crystal; symmetry; method; remark; result; experimental value
orthorhombic (H₃O)Br·H₂O; Pmc2₁, no. 26; r²SCAN+rVV10; -; V/N 11 Å3/atom; -
orthorhombic GdAg₄Ge₂; Cmmm, no. 65; r2SCAN; -; V/N 19 Å3/atom; -
monoclinic K₃NCl₆; C2/m, no. 12; r2SCAN; -; formation energy per atom -1.4 eV per atom; -
Cs2Na2HfTe4; C222; HSE06; -; V/N 45 Å3/atom; -
Be2MnO3; Cc; r²SCAN+U; -; formation energy per atom -2.6 eV per atom; -
hexagonal Ta₂CrB₆; P6/mmm, no. 191; r2SCAN; -; magnetization M 0.3 μB per atom; -
triclinic Ca₂Ni₃Mn₂O₁₂; P1̄, no. 2; r²SCAN+U; -; V/N 11 Å3/atom; -
orthorhombic CsPaSe₃; Pnma, no. 62; r²SCAN+rVV10; -; calculated band gap 1.6 eV; -
β-Cu₂HgI₄; -; r²SCAN+rVV10; -; "density ρ 6.18 g/cm³; energy relative to competing phases 5 meV per atom; cohesive energy Ec 2.36 eV per atom"; density 6.116 g/cm³ (tetragonal (red))
rhombohedral Li₂ZrWO₆; R3, no. 146; r2SCAN; -; calculated band gap 3.7 eV; -
trigonal HgAs₂O₆; P3̄1m, no. 162; HSE06; -; calculated smallest direct band-gap energy Eg,dir 3.52 eV; -
tetragonal V₅MoSi₂; P4₂/nnm, no. 134; PBE; -; "density ρ 6.36 g/cm³; energy relative to competing phases -4 meV per atom; cohesive energy Ec 5.77 eV per atom; DOS(EF) 1.30 per eV per atom"; -
orthorhombic Li₂MnCl₄; Imma, no. 74; r²SCAN+U; -; V/N 21 Å3/atom; -
tetragonal MnPtO₄; I4₁md, no. 109; PBEsol; -; formation energy per atom -1.1 eV per atom; -
trigonal PrIrPtB; P3₂12, no. 153; PBE; 4f moments left out; magnetization M 0.0 μB per atom; -
tetragonal PdPtS₂; P4₂/m, no. 84; HSEsol; -; V/N 17 Å3/atom; -
triclinic CoFeF₆; P1̄, no. 2; r²SCAN+U; -; V/N 15 Å3/atom; -
monoclinic Mn₇O₁₂; C2/m, no. 12; r²SCAN+U; -; "density ρ 4.51 g/cm³; energy relative to competing phases 30 meV per atom"; -
monoclinic Al₂BAs₃; Cc, no. 9; HSEsol; -; V/N 19 Å3/atom; -
orthorhombic Mg₄Zr₅Ni₆; Amm2, no. 38; PBEsol; -; isochoric thermal pressure coefficient γV at 300 K calculated with PBEsol 3.42 MPa/K; -
monoclinic NiS₂; P2₁/c, no. 14; PBE; -; "density ρ 3.42 g/cm³; cohesive energy Ec 3.89 eV per atom"; NiS2 (vaesite, Pa-3): density 4.435 g/cm³ (298 K, X-ray cell volume)
ScMn6Ga2Ge4; P6/mmm; PBE; -; "density ρ 7.25 g/cm³; energy relative to competing phases 23 meV per atom; cohesive energy Ec 3.92 eV per atom; DOS(EF) 0.59 per eV per atom"; -
CsLiGa2Br6; R3; r2SCAN; -; r2SCAN high-frequency relative permittivity 3.11; -
monoclinic Ba₂BiTaO₆; -; r²SCANh; -; magnetization M 0.0 μB per atom; -